Simulation summary

Sc4Rh2PdZn in R-3m, tantalum substituting for scandium (next to 1 Pd, 4 Rh and 3 Zn), 1 in every 16 substituted by MVS => density of states within about 0.4 eV of the Fermi energy 0.611 states/eV per atom
Sc4Cu2ZnAl in R-3m by DFT (r2SCAN) => density of states within about 0.2 eV of the Fermi energy 0.700 states/eV per atom